Simulation summary

Within r2SCAN+rVV10, glassy aluminum phosphorus boron oxide (P/(Al+P+B) = 0.25, B/(Al+P+B) = 0.11) (remark: a learned potential made the glass; this method failed its lab check; its conductivities tend to be low) is found to have a Allen-Feldman thermal conductivity (100 K) of 0.440 W/(m K), a Allen-Feldman thermal conductivity (150 K) of 0.647 W/(m K), a Allen-Feldman thermal conductivity (200 K) of 0.803 W/(m K), a Allen-Feldman thermal conductivity (250 K) of 0.917 W/(m K), a Allen-Feldman thermal conductivity (400 K) of 1.11 W/(m K) and a Allen-Feldman thermal conductivity (500 K) of 1.18 W/(m K).
glassy SiAlSrZrON (13.2 at.% Si, 9.8 at.% Al, 9.8 at.% Sr, 9.8 at.% Zr, 32.2 at.% O and 25.3 at.% N) was studied in r2SCAN+rVV10 (remark: a learned potential made the glass), where its Cahill-Pohl minimum thermal conductivity at 300 K equals 1.1 W/(m K), its Cahill-Pohl minimum thermal conductivity at high temperature equals 1.2 W/(m K), its longitudinal speed of sound equals 6.12 km/s and its transverse speed of sound equals 3.28 km/s.
Within r2SCAN+rVV10, glassy Si-C-O (22 at.% C and 10 at.% O, balance Si, 2.239 g/cc) (remark: a learned potential made the glass) is found to have a harmonic heat capacity (100 K) of 0.259 J/(g K), a harmonic heat capacity (150 K) of 0.435 J/(g K), a harmonic heat capacity (200 K) of 0.574 J/(g K), a harmonic heat capacity (250 K) of 0.679 J/(g K), a harmonic heat capacity (300 K) of 0.758 J/(g K) and a harmonic heat capacity (400 K) of 0.863 J/(g K).
amorphous Si69La21Al10 oxide was studied in r2SCAN+rVV10 (remark: a learned potential made the glass), where its mean Born charge (Al) equals 2.73 e, its mean Born charge (La) equals 3.90 e, its mean Born charge (O) equals -1.81 e and its mean Born charge (Si) equals 3.25 e.
Within r2SCAN+rVV10, glassy silicon boron yttrium oxide (B/(Si+B+Y) = 0.35, Y/(Si+B+Y) = 0.29) (remark: a learned potential made the glass) is found to have a mean Born charge (B) of 2.25 e, a mean Born charge (O) of -1.79 e, a mean Born charge (Si) of 3.26 e and a mean Born charge (Y) of 3.64 e.
glassy tantalum lanthanum oxide (Ta0.85La0.15O2.35) was studied in r2SCAN+rVV10 (remark: a learned potential made the glass), where its density equals 7.338 g/cm³, its Young's modulus equals 82.197 GPa, its mean coordination of the cations equals 5.872, its mean bond length equals 2.062 Å and its formation energy equals -3.141 eV/atom.
glassy W-B-Si-Ta (37 at.% B, 8 at.% Si and 5 at.% Ta, balance W) was studied in r2SCAN meta-GGA (remark: a learned potential made the glass), where its harmonic heat capacity (100 K) equals 0.101 J/(g K), its harmonic heat capacity (150 K) equals 0.134 J/(g K), its harmonic heat capacity (200 K) equals 0.157 J/(g K), its harmonic heat capacity (250 K) equals 0.174 J/(g K), its harmonic heat capacity (300 K) equals 0.187 J/(g K) and its harmonic heat capacity (400 K) equals 0.203 J/(g K).
Zr on Y's site in amorphous Y2O3 (mean over sites, Fermi level at the valence band's top, against ω-Zr and hcp Y) was studied in r2SCAN meta-GGA (remark: the same calculation in HSE06 failed its lab check; a learned potential made the glass), where its formation energy (charge +1) equals -2.21 eV, its formation energy (charge 0) equals 1.69 eV and its formation energy (charge -1) equals 5.65 eV.